Computed values

When rutile TiO2 with 2 Al for Ti and 1 O vacancy in 16 formula units (lowest arrangement found, (101) film strained 50% of the way to the lattice of IrO2, space group P1, the ideal rutile cell's axes, single domain at 0 K and fixed strain) is calculated with DFT-PBEsol (remark: the same calculation in r2SCAN+rVV10 missed its lab check; the rutile cell can't hold a distortion that may lower it; functionals give different space groups; for one orientation of the dopants; seems to include a switch that may be irreversible; the cell is polar, so this may be a frozen ferroelectric's response; r2SCAN+rVV10 missed a lab check of how strain shifts anatase's soft mode; undoped rutile TiO2 comes out much too soft), the P_ind normal to the film (E = 1 MV/cm, softer sense) is 29.22 μC/cm2 and the electrostatic energy density stored at 1 MV/cm in the dielectrically softer direction along the film normal is 4.99 J/cm³. We ran r2SCAN+rVV10 with PBEsol's Born charges and ε∞ on Al-doped rutile TiO2 with 2 Al replacing Ti and 1 O vacancy per 16 formula units (lowest arrangement found, (110) film strained 50% of the way to the lattice of SnO2, space group Cm, the ideal rutile cell's axes a ≤ b, single domain at 0 K and fixed strain) (remark: this method missed its lab check; the rutile cell can't hold a distortion that may lower it; for one orientation of the dopants; the cell is polar, so this may be a frozen ferroelectric's response; r2SCAN+rVV10 missed a lab check of how strain shifts anatase's soft mode; undoped rutile TiO2 comes out much too soft) and found that its P_ind normal to the film (E = 1 MV/cm, softer sense) is 3.85 μC/cm2 and its electrostatic energy density stored at 1 MV/cm in the dielectrically softer direction along the film normal is 1.93 J/cm³. We ran r2SCAN+rVV10 with PBEsol's Born charges and ε∞ on Y-doped rutile TiO2 with 2 Y replacing Ti and 1 O vacancy per 8 formula units (most stable configuration found, (110)-oriented film coherently strained on MoO2, P1 symmetry, axes of the ideal rutile cell with a ≤ b, monodomain, 0 K, fixed strain) (remark: this method missed its lab check; the rutile cell is partly reconstructed; functionals give different space groups; for one orientation of the dopants; r2SCAN+rVV10 missed a lab check of how strain shifts anatase's soft mode; undoped rutile TiO2 comes out much too soft) and found that its P_ind normal to the film (E = 1 MV/cm, softer sense) is 1.04 μC/cm2 and its electrostatic energy density stored at 1 MV/cm in the dielectrically softer direction along the film normal is 0.52 J/cm³. We ran DFT (LDA) on Sc-doped rutile TiO2 with 2 Sc replacing Ti and 1 O vacancy per 8 formula units (lowest arrangement found, (110) film clamped to the lattice of IrO2, space group Imm2, the ideal rutile cell's axes a ≤ b, single domain at 0 K and fixed strain) (remark: the same calculation in r2SCAN+rVV10 missed its lab check; for one orientation of the dopants; r2SCAN+rVV10 missed a lab check of how strain shifts anatase's soft mode; undoped rutile TiO2 comes out much too soft) and found that its P_ind normal to the film (E = 1 MV/cm, softer sense) is 1.85 μC/cm2 and its electrostatic energy density stored at 1 MV/cm in the dielectrically softer direction along the film normal is 0.93 J/cm³. When perovskite BaTiO3 ((001) film at -1% biaxial strain, space group P4mm, pseudocubic axes a ≤ b, single domain at 0 K and fixed strain) is calculated with DFT (LDA) (remark: the same calculation in r2SCAN+rVV10 missed its lab check; functionals give different space groups; the cell is polar, so this may be a frozen ferroelectric's response; r2SCAN+rVV10 missed a lab check of how strain shifts anatase's soft mode), the P_ind normal to the film (E = 1 MV/cm, softer sense) is 3.25 μC/cm2 and the electrostatic energy density stored at 1 MV/cm in the dielectrically softer direction along the film normal is 1.65 J/cm³. We ran DFT (LDA) on Al-doped rutile TiO2 with 2 Al replacing Ti and 1 O vacancy per 8 formula units (lowest arrangement found, (100) film at 0% biaxial strain, space group Cm, the ideal rutile cell's axes, single domain at 0 K and fixed strain) (remark: the same calculation in r2SCAN+rVV10 missed its lab check; r2SCAN+rVV10 missed a lab check of how strain shifts anatase's soft mode; undoped rutile TiO2 comes out much too soft) and found that its P_ind normal to the film (E = 1 MV/cm, softer sense) is 2.80 μC/cm2 and its electrostatic energy density stored at 1 MV/cm in the dielectrically softer direction along the film normal is 1.42 J/cm³. When perovskite-phase SrTiO3 with Ba occupying 3 of the Sr sites in 4 formula units (lowest arrangement found, (001) film clamped to the lattice of SrMoO3, space group Pm, pseudocubic axes a ≤ b, single domain at 0 K and fixed strain) is calculated with r2SCAN+rVV10 with PBEsol's Born charges and ε∞ (remark: this method missed its lab check; for one orientation of the dopants; the cell is polar, so this may be a frozen ferroelectric's response; r2SCAN+rVV10 missed a lab check of how strain shifts anatase's soft mode; omits the quantum motion that keeps real SrTiO3 non-polar), the P_ind normal to the film (E = 1 MV/cm, softer sense) is 4.99 μC/cm2 and the electrostatic energy density stored at 1 MV/cm in the dielectrically softer direction along the film normal is 2.70 J/cm³. When Al-doped rutile TiO2 with 2 Al replacing Ti and 1 O vacancy per 8 formula units ((100) layer lattice-matched by strain to RuO2, lowest in energy of the arrangements tried, space group P1, parent rutile cell axes, single domain under constant strain at 0 K) is calculated with r2SCAN+rVV10 with PBEsol's Born charges and ε∞ (remark: this method missed its lab check; functionals give different space groups; the cell is polar, so this may be a frozen ferroelectric's response; r2SCAN+rVV10 missed a lab check of how strain shifts anatase's soft mode; undoped rutile TiO2 comes out much too soft), the P_ind normal to the film (E = 1 MV/cm, softer sense) is 2.77 μC/cm2 and the electrostatic energy density stored at 1 MV/cm in the dielectrically softer direction along the film normal is 1.39 J/cm³. We ran DFT (LDA) on perovskite SrTiO3 with 1 La for Sr and 1 Al for Ti in 4 formula units (lowest arrangement found, (110) film at -2% biaxial strain, space group Pm, pseudocubic axes a ≤ b, single domain at 0 K and fixed strain) (remark: the same calculation in r2SCAN+rVV10 missed its lab check; for one orientation of the dopants; the cell is polar, so this may be a frozen ferroelectric's response; r2SCAN+rVV10 missed a lab check of how strain shifts anatase's soft mode; omits the quantum motion that keeps real SrTiO3 non-polar) and found that its P_ind normal to the film (E = 1 MV/cm, softer sense) is 5.21 μC/cm2 and its electrostatic energy density stored at 1 MV/cm in the dielectrically softer direction along the film normal is 2.55 J/cm³. We ran r2SCAN+rVV10 with PBEsol's Born charges and ε∞ on rutile TiO2 with 1 Al for Ti and 1 F for O in 8 formula units (lowest arrangement found, (110) film clamped to the lattice of IrO2, space group Cm, the ideal rutile cell's axes a ≤ b, single domain at 0 K and fixed strain) (remark: this method missed its lab check; the cell is polar, so this may be a frozen ferroelectric's response; r2SCAN+rVV10 missed a lab check of how strain shifts anatase's soft mode; undoped rutile TiO2 comes out much too soft) and found that its P_ind normal to the film (E = 1 MV/cm, softer sense) is 8.28 μC/cm2 and its electrostatic energy density stored at 1 MV/cm in the dielectrically softer direction along the film normal is 4.08 J/cm³. We ran r2SCAN+rVV10 with PBEsol's Born charges and ε∞ on perovskite SrTiO3 with 1 La for Sr and 1 Al for Ti in 4 formula units (lowest arrangement found, (110) film clamped to the lattice of SrRuO3, space group P1, pseudocubic axes a ≤ b, single domain at 0 K and fixed strain) (remark: this method missed its lab check; functionals disagree on how polar it is; for one orientation of the dopants; the cell is polar, so this may be a frozen ferroelectric's response; its symmetry isn't settled; r2SCAN+rVV10 missed a lab check of how strain shifts anatase's soft mode; omits the quantum motion that keeps real SrTiO3 non-polar) and found that its P_ind normal to the film (E = 1 MV/cm, softer sense) is 11.74 μC/cm2 and its electrostatic energy density stored at 1 MV/cm in the dielectrically softer direction along the film normal is 3.98 J/cm³. We ran DFT-PBEsol on perovskite-phase SrTiO3 with Zr occupying 1 of the Ti sites in 4 formula units ((001) thin film at an equibiaxial strain of +2%, P1 phase, pseudocubic coordinates with a ≤ b, single-domain response at fixed strain and 0 K) (remark: the same calculation in r2SCAN+rVV10 missed its lab check; for one orientation of the dopants; seems to include a switch that may be irreversible; the cell is polar, so this may be a frozen ferroelectric's response; r2SCAN+rVV10 missed a lab check of how strain shifts anatase's soft mode; omits the quantum motion that keeps real SrTiO3 non-polar) and found that its P_ind normal to the film (E = 1 MV/cm, softer sense) is 25.57 μC/cm2 and its electrostatic energy density stored at 1 MV/cm in the dielectrically softer direction along the film normal is 2.26 J/cm³.